Simulation summary

Si, interstitial C, charge +1, spin 1/2, about C2v symmetry, nucleus: Si with 4 Si at 2.34 to 2.36 Å, 3.29 Å from the atom with the most spin, mean of 4 alike by PBEsol on HSE06 geometries (remark: another electronic state than HSE06's) → integrated spin magnetization in the atom's Voronoi volume 0.023 electrons
β-Si₃N₄, interstitial Ta, charge 0, spin 1/2, about S6 symmetry, nucleus: Si with 4 N at 1.72 to 1.74 Å, 4.55 Å from the atom with the most spin, mean of 6 alike by hybrid DFT (HSE06) → integrated spin magnetization in the atom's Voronoi volume 0.000 electrons
Si₂N₂O (Cmc2₁, no. 36), P-for-Si substitution, charge 0, spin 1/2, about C1 symmetry, nucleus: Si with 1 O at 1.63 Å and 3 N at 1.71 to 1.72 Å, 2.98 Å from the atom with the most spin by hybrid DFT (HSE06) (remark: this charge is never the stable one) → integrated spin magnetization in the atom's Voronoi volume 0.012 electrons, net s-electron spin within the atom's projector augmented-wave sphere -0.001 electrons, PAW-sphere p spin population of the atom 0.002 electrons, integrated d spin density inside the atomic PAW sphere 0.004 electrons
4H-SiC (P63mc), Fe on Si's site, 4H polytype, charge +1, spin 3/2, on the hexagonal site of Si, about C3v symmetry, nucleus: C with 4 Si at 1.88 to 1.90 Å, 4.77 Å from the atom with the most spin, mean of 3 alike by r²SCAN on HSE06 geometries (remark: the ground state is unsure) → integrated spin magnetization in the atom's Voronoi volume 0.001 electrons
alpha-quartz SiO₂ (P3₂21, no. 154), pair made of a N-for-O substitution and a C-for-O substitution, charge 0, spin 1/2, about C1 symmetry, nucleus: Si with 3 O at 1.61 to 1.63 Å and 1 N at 1.76 Å, 2.94 Å from the atom with the most spin by DD-PBE0 on HSE06 geometries → integrated spin magnetization in the atom's Voronoi volume 0.014 electrons
α-Al2O3 (R-3c), Fe on Al's site, charge 0, spin 5/2, about C3 symmetry, nucleus: Fe with 6 O at 1.92 to 2.07 Å, part of the defect and with the most spin by DD-PBE0 on HSE06 geometries → integrated spin magnetization in the atom's Voronoi volume 4.329 electrons
HfZrO₄ (Pc, no. 7), Cu-for-Hf substitution, polar orthorhombic phase, Hf and Zr in alternate (001) planes, charge +1, spin 2, about C1 symmetry, nucleus: Hf with 7 O at 2.09 to 2.21 Å, 3.82 Å from the atom with the most spin by PBEsol on HSE06 geometries (remark: this charge is never the stable one; a lower, rearranged state exists; not a gapped ground state in this method) → integrated spin magnetization in the atom's Voronoi volume -0.007 electrons
InGaZnO₄ (P2/m, no. 10), pair made of a vacant Ga site and an Al-for-Ga substitution, Ga and Zn ordered in rows, charge -2, spin 1/2, about Cs symmetry, nucleus: Al with 5 O at 1.81 to 1.91 Å, part of the defect, 1.83 Å from the atom with the most spin by r²SCAN on HSE06 geometries → integrated spin magnetization in the atom's Voronoi volume -0.013 electrons
C (Fd3̄m, no. 227), N on a lattice site, charge 0, spin 1/2, about C3v symmetry, nucleus: C with 4 C at 1.53 to 1.55 Å, 2.35 Å from the atom with the most spin, mean of 3 alike by r²SCAN on HSE06 geometries → integrated spin magnetization in the atom's Voronoi volume 0.029 electrons
wurtzite GaN (P63mc), interstitial Ni, charge +1, spin 1/2, about Cs symmetry, nucleus: Ni with 3 N at 1.92 to 1.98 Å and 6 Ga at 2.31 to 2.46 Å, part of the defect and with the most spin by PBEsol on HSE06 geometries → integrated spin magnetization in the atom's Voronoi volume 0.683 electrons
m-HfO₂, pair made of interstitial H and a F-for-O substitution, charge -1, spin 1/2, on the O site with 3 Hf at a mean 2.08 Å, about C1 symmetry, nucleus: Hf with 6 O at 2.10 to 2.20 Å and 1 F at 2.19 Å, with the most spin by DD-PBE0 on HSE06 geometries (remark: this charge is never the stable one) → integrated spin magnetization in the atom's Voronoi volume 0.236 electrons
GaP, O-for-P substitution, charge 0, spin 1/2, about C3v symmetry, nucleus: Ga with 1 O at 2.00 Å and 3 P at 2.36 to 2.40 Å, 3.74 Å from the atom with the most spin, mean of 3 alike by r²SCAN on HSE06 geometries → integrated spin magnetization in the atom's Voronoi volume 0.028 electrons
zinc-blende SiGe, pair made of a vacant Si site and a B-for-Si substitution, an ordered alloy, charge -1, spin 1, about Cs symmetry, nucleus: Ge with 3 Si at 2.42 Å, with the most spin by hybrid DFT (HSE06) → integrated spin magnetization in the atom's Voronoi volume 0.337 electrons, net s-electron spin within the atom's projector augmented-wave sphere 0.061 electrons, PAW-sphere p spin population of the atom 0.141 electrons, integrated d spin density inside the atomic PAW sphere 0.001 electrons
InP, vacant In site, charge 0, spin 1/2, about Cs symmetry, nucleus: In with 3 P at 2.59 to 2.70 Å and 1 In at 3.09 Å, 3.65 Å from the atom with the most spin, mean of 2 alike by hybrid DFT (HSE06) (remark: a lower, rearranged state exists; the state is in doubt) → integrated spin magnetization in the atom's Voronoi volume 0.065 electrons, net s-electron spin within the atom's projector augmented-wave sphere 0.018 electrons, PAW-sphere p spin population of the atom 0.019 electrons, integrated d spin density inside the atomic PAW sphere 0.011 electrons
monoclinic ZrO₂ (P2₁/c, no. 14), pair made of interstitial H and a N-for-O substitution, charge -1, spin 1/2, on the O site with 3 Zr at a mean 2.09 Å, about C1 symmetry, nucleus: Zr with 7 O at 2.03 to 2.28 Å, 3.35 Å from the atom with the most spin by PBEsol on HSE06 geometries (remark: this charge is never the stable one) → integrated spin magnetization in the atom's Voronoi volume 0.056 electrons